{"compound": "Ga2InMn2", "space_group": "Cmmm", "method": "hybrid DFT (HSE06)", "remark": "not the ground state; doubtful: it relaxed to a cell whose proportions differ from the given one's by over 8%", "DOS within ~0.2 eV of EF [states/eV per atom]": 0.362, "spin polarization P close to the Fermi level [%]": -13.46, "largest local magnetic moment (spin contribution) [Bohr magnetons]": 4.341}
{"compound": "Sn3Si2", "space_group": "Imm2", "method": "DFT (r2SCAN)", "DOS within ~0.2 eV of EF [states/eV per atom]": 0.038}
{"compound": "SnTaZrTe6", "space_group": "P3m1", "method": "HSE12s+SOC", "DOS within ~0.2 eV of EF [states/eV per atom]": 0.369}
{"compound": "Rh5Sb3", "space_group": "Cmmm", "method": "hybrid DFT (HSE06)", "DOS within ~0.2 eV of EF [states/eV per atom]": 0.651}
{"compound": "Cu4ScMg", "space_group": "F-43m", "system": "+2% uniaxial strain along [111]", "method": "hybrid DFT (HSE06)", "DOS within ~0.2 eV of EF [states/eV per atom]": 0.422, "energy relative to the unstrained structure [meV per atom]": 2.675, "uniaxial tensile stress (negative in compression) [GPa]": 2.922}
{"compound": "CuCaGeSi2", "space_group": "I4mm", "method": "HSE03", "DOS within ~0.2 eV of EF [states/eV per atom]": 0.182}
{"compound": "ThSi2-type YSi2", "space_group": "I41/amd", "system": "+3% biaxial strain in the (110) plane, other dimensions held", "method": "r2SCAN+SOC", "DOS within ~0.2 eV of EF [states/eV per atom]": 0.398, "energy relative to the unstrained structure [meV per atom]": 21.07, "half-trace of the in-plane stress tensor (compression negative) [GPa]": 5.431}
{"compound": "niobium(IV) fluoride (NbF4)", "space_group": "I4/mmm", "system": "+2% uniaxial strain along [100]", "method": "r2SCAN+rVV10", "DOS within ~0.2 eV of EF [states/eV per atom]": 0.386, "energy relative to the unstrained structure [meV per atom]": 4.509, "uniaxial tensile stress (negative in compression) [GPa]": 5.576}